DFT results

According to r2SCAN meta-GGA, the (10-12) facet of MgV₂B₆ (R-3m, #166) has a surface energy σ of 2.94 J/m².